DFT results

At the r2SCAN level, the (110) surface of Ti2MoAu (P4/mmm) (4.5 Å film) shows a work function of 4.2 eV. At the r2SCAN level, the (11-20) face of Na2ScO6I (No. 148) (5.5 Å film) shows a calculated smallest direct gap of 1.965 eV.